{"compound": "the reaction CH3CH2CH2* → CH3CH2CH* + H* on Ru(10-11)", "method": "rev-vdW-DF2", "remark": "this method missed its lab check", "forward barrier Ea,fwd, referenced to the adsorbed reactant [eV]": 0.42}
{"compound": "a free-standing (101) film of 5 cation layers cut from tetragonal (P42/nmc) HfO2", "system": "indexed on a 3.6 × 3.6 × 5.2 Å cell, at -3% biaxial strain, bare", "method": "r2SCAN+rVV10", "remark": "not checked against measurements", "γ_surf (mean of both faces, relative to the equally strained crystal) [J m-2]": 1.46, "formation energy from unstrained monoclinic (P21/c) bulk [meV per cation]": 513.9, "bulk energy change from the unstrained monoclinic (P21/c) phase to the parent crystal at the slab's strain [meV per cation]": 130.0, "abs(E_vac(top face) − E_vac(bottom face)) [eV]": 0.00}
{"compound": "Ru in place of one Co atom 0.9 Å below the Co/Si-terminated CoSi(100) surface", "method": "BEEF-vdW on rescaled rev-vdW-DF2 geometries", "remark": "the same calculation in rev-vdW-DF2 missed its lab check on pure metals; the clean slab may be magnetic", "incorporation energy of Ru in place of Co with respect to crystalline Ru and ferromagnetic crystalline Co [eV]": -0.09}
{"compound": "the gas-phase dissociative ionization e⁻ + Rh(hfac)(cod) → Rh(cod) + hfac⁺ (rearranged) + 2 e⁻", "system": "cod: 1,5-cyclooctadiene, hfac: hexafluoroacetylacetonato", "method": "r2SCAN-D4//ωB97X-D3(BJ)", "remark": "not checked against measurements", "thermochemical reaction threshold ΔE(0 K) [eV]": 14.91}
{"compound": "amorphous In-Zn-O with In:Zn = 5:1", "system": "Zn atom (bonded to 4 O at 1.93 to 2.10 Å), defect-free, quenched sample 2", "method": "HSE06 on r2SCAN geometries", "remark": "such values missed their lab check; a learned potential made the glass; the sign means little, as η is near 1", "C_Q (e²qQ/h) of ⁶⁷Zn [MHz]": 10.5}
{"compound": "one Na adatom on free-standing 1L 1H-MoS₂ with one substitutional Re (Re_Mo)", "system": "where it lands", "method": "r2SCAN+rVV10", "electrons lost by Na according to Bader charge analysis [e]": 0.91, "Hirshfeld spin population of Na, N↑ − N↓ [μB]": 0.00, "net spin moment [μB]": 0, "minimum Na–S distance [Å]": 2.74}
{"compound": "low-density amorphous form of SiO₂", "system": "one H2O molecule, at one cell's bottleneck, centred 3.12 Å from the nearest atom of the undisturbed glass, closest contact H to O 2.25 Å", "method": "r2SCAN+rVV10", "remark": "the glass is a bond-switching model; a lower path may be missing", "hop distance over the barrier [Å]": 3.6, "largest net host-atom displacement for the hop across the barrier [Å]": 0.1, "single-hop migration barrier from the shallower site (coarser settings) [eV]": 0.08, "migration energy Em for that individual jump from its deeper side, computed with coarser settings [eV]": 0.08}
{"compound": "alpha-GaN", "system": "(Hᵢ + Fe_Ga) complex, charge 0, spin 2, about Cs symmetry", "method": "DD-PBE0 on HSE06 geometries", "summed spin population Σρ(Fe) [electrons]": 3.53, "summed spin population Σρ(Ga) [electrons]": 0.08, "summed spin population Σρ(H) [electrons]": 0.01, "summed spin population Σρ(N) [electrons]": 0.39}
{"compound": "bare (110) face of molybdenum", "system": "HfCl4 adsorbed, 1.12 nm² cell", "method": "rev-vdW-DF2//r2SCAN+rVV10", "remark": "this method missed its lab check on desorption", "ΔE_ads for the molecularly adsorbed state (negative = stable) [eV]": -2.88}
{"compound": "MoSi₂", "space_group": "I4/mmm", "system": "substitutional Al on the Mo site at a stacking fault on the (110) plane, with a shift of 1/4[1-11]", "method": "r²SCAN", "remark": "not checked against measurements", "ΔE_seg (site adjacent to the fault plane, nearest position, negative = segregation favored) [eV]": -0.184}
{"compound": "iPrCpH adsorbed on hydroxylated α-Al2O3(0001), with 15.3 bridging OH per nm²", "system": "coverage 0.73 per nm², intact", "method": "RPBE-D3//r2SCAN+rVV10", "remark": "not checked against measurements", "E_slab+ads − E_slab − E_ads,free [eV]": -0.83}
{"compound": "gaseous Ru(chd)(CO)2", "system": "name: dicarbonyl(1,3-cyclohexadiene)ruthenium", "method": "ωB97M-V//ωB97X-D3(BJ)", "proportion of C 2p character in the extra electron's orbital in the optimised anion structure [%]": 43, "proportion of Ru 4d character in the extra electron's orbital in the optimised anion structure [%]": 29, "proportion of Ru 5s character in the extra electron's orbital in the optimised anion structure [%]": 9, "proportion of O 2p character in the extra electron's orbital in the optimised anion structure [%]": 8, "share of the attached electron's orbital in the relaxed anion not accounted for by the isolated atoms' occupied shells [%]": 7, "RMS radius of the excess-electron orbital in the relaxed anion [Å]": 2.1}
{"compound": "amorphous In-Zn-O with In:Zn = 1:2", "system": "defect-free, quenched sample 2", "method": "r2SCAN ΔSCF", "remark": "such values missed their lab check; a learned potential made the glass", "change in mean BE(O 1s) − mean BE(In 3d) vs. crystalline In₂O₃ [eV]": 0.04, "change in mean BE(O 1s) − mean BE(Zn 2p) vs. crystalline ZnO [eV]": -0.48}
{"compound": "column-ordered Mg-substituted ZnO (25% of cations, whole columns along c) in the layered hexagonal structure with the buckling fixed at zero", "system": "stress-free, Zn36Mg12O48 cell", "method": "DFT-LDA", "remark": "the same calculation in HSE06 missed its lab check", "computed energy gap (counting any defect levels) [eV]": 1.26}
{"compound": "ZB InP", "system": "point defect Li_In, net spin 0 μB at charge 0 and 1 μB at charge -1", "method": "HISS", "remark": "one vibration describes it poorly; from an extrapolated curve; such barriers missed their lab check, and real ones can be far lower", "Marcus barrier for electron capture in charge state 0 [eV]": 0.00, "ΔEb for hole capture, q = -1 (classical, from potential energy curves along the configuration coordinate) [eV]": 0.73, "hole capture barrier from Marcus theory (initial charge state -1) [eV]": 0.34}
{"compound": "gas-phase fragmentation of PH₂(SiH₃)⁺ to H⁺ and neutral PH(SiH₃)", "method": "ωB97M-V//ωB97X-D3(BJ)", "remark": "not checked against measurements", "dissociation energy D_0 [eV]": 7.93}